crystal & symmetry & functional & result \\
\hline
monoclinic Ba$_{6}$S$_{5}$Te & C2/m, no. 12 & r2SCAN+rVV10 & rms vibrational amplitude of Ba in the a direction at 298 K 0.105 Å; rms displacement of Ba along the b axis at 298 K 0.105 Å; u$_{rms}$,∥c(Ba, 298 K) 0.105 Å; rms vibrational amplitude of Te in the a direction at 298 K 0.103 Å; rms displacement of Te along the b axis at 298 K 0.103 Å; u$_{rms}$,∥c(Te, 298 K) 0.104 Å \\
monoclinic BaCaFe$_{4}$O$_{7}$ & Cc, no. 9 & r2SCAN+U & rms vibrational amplitude of Ba in the a direction at 298 K 0.118 Å; rms displacement of Ba along the b axis at 298 K 0.114 Å; u$_{rms}$,∥c(Ba, 298 K) 0.151 Å; rms vibrational amplitude of Ca in the a direction at 298 K 0.089 Å; rms displacement of Ca along the b axis at 298 K 0.087 Å; u$_{rms}$,∥c(Ca, 298 K) 0.094 Å \\
orthorhombic MgS$_{4}$ScY & Imma, no. 74 & r²SCAN & rms vibrational amplitude of Sc in the a direction at 298 K 0.090 Å; rms displacement of Sc along the b axis at 298 K 0.099 Å; u$_{rms}$,∥c(Sc, 298 K) 0.092 Å; rms vibrational amplitude of S in the a direction at 298 K 0.092 Å; rms displacement of S along the b axis at 298 K 0.096 Å; u$_{rms}$,∥c(S, 298 K) 0.094 Å \\
monoclinic titanium tetrafluoride & C2/c, no. 15 & r2SCAN+rVV10 & rms vibrational amplitude of Ti in the a direction at 298 K 0.127 Å; rms displacement of Ti along the b axis at 298 K 0.136 Å; u$_{rms}$,∥c(Ti, 298 K) 0.106 Å; rms vibrational amplitude of F in the a direction at 298 K 0.143 Å; rms displacement of F along the b axis at 298 K 0.161 Å; u$_{rms}$,∥c(F, 298 K) 0.141 Å \\
orthorhombic PRbS$_{2}$Se & Immm, no. 71 & r2SCAN+rVV10 & rms vibrational amplitude of Rb in the a direction at 298 K 0.177 Å; rms displacement of Rb along the b axis at 298 K 0.175 Å; u$_{rms}$,∥c(Rb, 298 K) 0.186 Å; rms vibrational amplitude of P in the a direction at 298 K 0.139 Å; rms displacement of P along the b axis at 298 K 0.157 Å; u$_{rms}$,∥c(P, 298 K) 0.127 Å \\
ZnCoSnO4 & Imma & r2SCAN+U & rms vibrational amplitude of Sn in the a direction at 298 K 0.067 Å; rms displacement of Sn along the b axis at 298 K 0.053 Å; u$_{rms}$,∥c(Sn, 298 K) 0.060 Å; rms vibrational amplitude of O in the a direction at 298 K 0.075 Å; rms displacement of O along the b axis at 298 K 0.070 Å; u$_{rms}$,∥c(O, 298 K) 0.073 Å \\
olivine nickel(III) phosphate & - & r2SCAN+U & rms vibrational amplitude of O in the a direction at 298 K 0.081 Å; rms displacement of O along the b axis at 298 K 0.089 Å; u$_{rms}$,∥c(O, 298 K) 0.080 Å \\
tetragonal CoDyIn$_{5}$ & P4/mmm, no. 123 & r²SCAN & u$_{rms}$,∥c(Dy, 298 K) 0.082 Å; root-mean-square displacement of dysprosium perpendicular to the c axis at 298 K 0.077 Å; u$_{rms}$,∥c(Co, 298 K) 0.094 Å; root-mean-square displacement of cobalt perpendicular to the c axis at 298 K 0.081 Å; u$_{rms}$,∥c(In, 298 K) 0.090 Å; root-mean-square displacement of indium perpendicular to the c axis at 298 K 0.094 Å \\